First-principles data

crystal & space group & case & theory & result \\
\hline
AgInCl₄ & I4̄ & at 1.5 GPa & DFT-PBEsol & lowest optical-branch frequency at the BZ center (negative for an imaginary mode) 33.09 cm-1; relative permittivity ε_r (electronic contribution, averaged over directions) 3.549; direction-averaged n(0) 1.884 \\
LaTi₂CoPd & I4mm & - & DFT-HSE06 & atomic volume 19.1 Å^3/atom \\